First-principles data

Calculations on F6 K1 Rb1 Tc1 (P-31c, no. 163) with r2SCAN yield a magnetic moment per atom of 0.33 μB per atom.

With r2SCAN, we obtain for Pd1 Y3 (Cmcm, no. 63) a magnetic moment per atom of 0.00 μB per atom.

Calculations on D022-ordered CrNi3 with r2SCAN yield a magnetic moment per atom of 0.10 μB per atom.

With r2SCAN, we obtain for Fe2NiCuN (P4/mmm) a magnetic moment per atom of 1.17 μB per atom.

Calculations on Ba2CrS3 (Pnma) with r²SCAN+rVV10 yield a magnetic moment per atom of 0.00 μB per atom.

Calculations on ZrW2Fe9 (R-3m) with r2SCAN yield a magnetic moment per atom of 1.72 μB per atom.

Calculations on KGdTe2 (R-3m) with r²SCAN+rVV10 yield a magnetic moment per atom of 0.00 μB per atom.

With r2SCAN, we obtain for Al1 Cr2 Na3 S6 (C2/m, no. 12) a magnetic moment per atom of 0.50 μB per atom.

With r²SCAN+U, we obtain for Cu1 F5 Fe1 (P-1, no. 2) a magnetic moment per atom of 0.00 μB per atom.

With r²SCAN+rVV10, we obtain for KReBr6 (C2/c) a magnetic moment per atom of 0.25 μB per atom.

Calculations on Ag3 Na1 Se4 V1 (P-43m, no. 215) with r²SCAN+rVV10 yield a magnetic moment per atom of 0.11 μB per atom.

Calculations on BaZr2F11 (Ibam) with r2SCAN yield a magnetic moment per atom of 0.07 μB per atom.